Calculated properties

Calculations on SiIOC(CH3)(CHC(CH3)(O)) adsorbed on Ru/Si-terminated CsCl-type RuSi(110) with rev-vdW-DF2 yield an intramolecular O–Si bond length of the adsorbed species of 1.76 angstrom and an intramolecular Si–I bond length of the adsorbed species of 2.51 angstrom.
With rev-vdW-DF2, we obtain for SiH₃OC(CH₃)(CHC(CH₃)(O)) surface species on Co/Si-terminated CoSi(100) (remark: a lower, chelated state may have been missed) an intramolecular O–Si bond length of the adsorbed species of 1.75 angstrom and a longest intra-adsorbate Si-H bond length of 1.90 angstrom.
With rev-vdW-DF2, we obtain for SiOC(CH3)(CHC(CH3)(O)) adsorbed on Ni/Si-terminated NiSi(111) (remark: the surface itself rearranges) an intramolecular O–Si bond length of the adsorbed species of 1.69 angstrom.